Q: What does HSE06 give for ScZr₃ (space group P4/mmm) (lattice fixed to that of YZr₃)?
A: The average DOS within approximately ±0.2 eV of the Fermi level is 0.952 states/eV per atom and the Fermi velocity averaged over the Fermi surface is 2.711 10⁵ m/s.

Task: estimate the TPSS result for ScTiN (space group P-6m2) (on the lattice of ScZrN) (remark: doubtful: the average over energy may be far from the value at the Fermi level itself, and can even change the other way).
Answer: average DOS within approximately ±0.2 eV of the Fermi level 0.651 states/eV per atom

Task: estimate the r2SCAN+SOC result for La₄GaPS₂ (space group P2/m).
Answer: average DOS within approximately ±0.2 eV of the Fermi level 0.343 states/eV per atom

Q: What does LDA give for Nb3MoRu2 (space group Cmmm)?
A: The average DOS within approximately ±0.2 eV of the Fermi level is 0.797 states/eV per atom.

Task: estimate the PBEsol result for Au₃Zn (space group P4/mmm).
Answer: average DOS within approximately ±0.2 eV of the Fermi level 0.278 states/eV per atom, Fermi velocity averaged over the Fermi surface 11.24 10⁵ m/s, G_VRH 22.52 GPa, modulus of elasticity (Hill average) 64.52 GPa, elastic stiffness constant C11 185.4 GPa and elastic stiffness constant C12 141.0 GPa

Q: What does SOGGA give for Au₂Zn₃ (space group P3̄m1)?
A: The average DOS within approximately ±0.2 eV of the Fermi level is 0.302 states/eV per atom.

Q: What does TM give for ZrNbW₂Ge₂ (space group P4mm)?
A: The average DOS within approximately ±0.2 eV of the Fermi level is 0.661 states/eV per atom.

Task: estimate the HSE06 result for Zr₄W (space group I4/m) (lattice fixed to that of Ti₄W).
Answer: average DOS within approximately ±0.2 eV of the Fermi level 0.831 states/eV per atom